Crystal, Case, Theory, Remark, Result
"near-interfacial V_O defect with one H atom added, a-Al₂O₃ on a-InGaZn₄O₇", "a-Al₂O₃ side of interface 1, d = 0.1 Å", HISS, one site in one model; the glass itself may hold the carrier; the passivant doesn't stay bonded at the defect; a nearby site is lower; a lower state of another sort isn't counted; includes a wider rearrangement of the stack; the same calculation in HSE06 missed its lab check, (+3/+1) charge transition level above the VBM of amorphous InGaZn₄O₇ 2.58 eV
"In-Ga-Zn oxide (amorphous, 1:3:6 metal atomic ratio)", "O atom (bonded to 1 In and 3 Zn at 1.93 to 2.12 Å), undefected host, quenched structure no. 3", r2SCAN with semicore states, such values missed their lab check; a learned potential made the glass, ¹⁷O quadrupole coupling C_Q (eQV_zz/h) 1.78 MHz
pair of neutral Tc and Ru atoms in vacuum, "lowest potential curve found, separated-atom asymptote set to zero", scalar-relativistic r2SCAN, not checked against measurements; r2SCAN's free Tc atom has a configuration that isn't the lowest in CCSD(T), interatomic potential at 1.6 Å 2.854 eV; interatomic potential at 1.8 Å -1.866 eV; interatomic potential at 2 Å -2.655 eV
InGaZnO₄ quenched into the amorphous state at 3 K ps⁻¹, "O atom (neighbours Zn at 1.87 Å (which has 4 O), Zn at 1.93 Å (4 O), In at 2.07 Å (5 O)), quenched, defect-free, sample ID 1, 1 eV broadening applied, energy calibrant: measured ZnO peak", r2SCAN with a full core hole, such values missed their lab check; a learned potential made the glass, O K-edge absorption onset at a cross section of 0.25 Mb 531.56 eV; centroid energy of the O K-edge absorption spectrum between 528 and 548 eV 538.60 eV; energy of the 1st of 3 peaks in the oxygen K-edge X-ray absorption spectrum 532.9 eV; O K-edge absorption peak energy (2nd of 3 peaks) 536.9 eV; oxygen K-edge NEXAFS peak position (3rd peak out of 3) 539.0 eV
"indium gallium oxide (amorphous, 3 In per 1 Ga)", "In atom (neighbours O at 2.08, 2.08, 2.14, 2.18 and 2.29 Å; nearest metal In at 3.11 Å; 3.27 Å from the defect) at an O vacancy holding one H (charge 0; as H on metal; the missing O was bonded to 4 In; nearest metals In at 1.9 Å, In at 2.0 Å, In at 2.4 Å, In at 3.8 Å and In at 3.8 Å)", LAK on r2SCAN geometries, not checked against measurements; a learned potential made the glass; it may ionize in a larger cell; the isotropic part lacks core polarization; this form is never the stable one in HSE06, isotropic hyperfine constant A_iso of ¹¹⁵In 171 MHz; ¹¹⁵In hyperfine interaction along the principal axis of weakest coupling 166 MHz; A_mid(¹¹⁵In) (hyperfine principal value of intermediate magnitude) 166 MHz; A_max(¹¹⁵In) (hyperfine principal value of largest magnitude) 180 MHz
an isolated pair of neutral C and Ti atoms, "lowest electronic state found, relative to the separate atoms", scalar-relativistic CCSD(T), not checked against measurements, interatomic potential at 1.4 Å -2.307 eV
"amorphous Si₃N₄ film surface with NH₂ and NH site densities of 4.3 and 4.3 nm⁻², respectively", "full inhibitor layer of ethanol (bound by EtOH → C2H5O* + H*, opening a bond of the surface), surface cell area 1.16 nm², 1.7 molecules nm⁻²", HSE06-D3(BJ)//r2SCAN+rVV10, r2SCAN+rVV10 missed its lab check on layers' densities and losses; one more molecule would fit; one patch of a glass that a learned potential made; sensitive to the site; the slab has a lower form; this layer may not form, average reaction energy per molecule -1.62 eV; reaction energy of putting back the most weakly held molecule -1.51 eV
otherwise H-passivated Si(110) surface, "reaction Si2H5* + H* → SiH2* + SiH4(g) (elimination from an adsorbed fragment; the group's SiH3 leaves with the other site's H, and its Si atom bonds to that site) at two bonded surface atoms (Si-Si2H5 and Si-H), slab area 1.25 nm² per cell", HSE06-D3(BJ)//r2SCAN+rVV10, not checked against measurements; a lower path may exist, "barrier height ΔE‡ 2.85 eV; Ea,rev (from adsorbed products) 1.27 eV"
a-Si₂N₂O, "reaction Si-N + HF → Si-F + H-N of one molecule with one Si-N bond, single typical site: bond length 1.75 Å, Si under attack with 4 N neighbors, departing N with 3 Si neighbors and angles to the bond of 109° and 121°", transition-state theory on r2SCAN+rVV10, not checked against measurements; a learned potential made the glass; the attacked bond doesn't fully break; no tunnelling or back reaction, base-10 logarithm of the ZPE-inclusive rate prefactor in s⁻¹ at 900 °C 12.8
amorphous Al₂O₃ film surface with an areal OH density of 7.2/nm², "reaction O-H* + MoF6 → O-MoF5* + HF at a full inhibitor layer of bis(dimethylamino)dimethylsilane (bound by SiMe2(NMe2)2 + H* → SiC4H12N* + C2H7N; 1.8 per nm²), less one molecule per cell,, cell footprint 1.11 nm², gas pressure set to 10 Pa", transition-state theory on r2SCAN+rVV10, not checked against measurements; one patch of a glass that a learned potential made; the slab has a lower form; with estimated vibrations, "log10(r_net / s⁻¹) per site at 250 °C, competing reactions neglected 4.2; log10(r_net / s⁻¹) per site at 400 °C, competing reactions neglected 4.0; log10(r_net / s⁻¹) per site at 550 °C, competing reactions neglected 3.5"
"Ti silicate Ti-O scission by H₂O₂(aq) (cluster model Ti(OH)₃-OSi(OH)₃, no O-O scission)", "explicit solvation by 3 extra H2O, etchant conc. 1 M, alternate mechanism to the lowest found, via initial addition of the new ligand to the metal", ωB97M-V/SMD//B3LYP-D4, "this method missed its lab check; the metal has fewer neighbors than in many solids, so may react far more easily than its film; the metal may hold too few waters; ωB97M-V's barriers on metals are below measured ones; forms with a further bridge, which can be much lower, were left out", activation free energy at 25 °C (largest rise from the reactants or any earlier minimum) 60.3 kJ mol⁻¹
the reaction cyclo[CH(SiI)CHCHCHCH]* → (Cp)* + SiI* on Sc/Si-terminated ScSi(010) (axes c < a < b), -, optB88-vdW//rev-vdW-DF2, "the same calculation in rev-vdW-DF2 missed its lab check; the path may rise further; a lower path, on which other bonds change too, may exist; the barrier may be far too high, as the path may not begin at the reactant's lowest pose; only an estimate, as no saddle converged", "intrinsic activation energy of the surface step, from the adsorbed reactant 0.79 eV"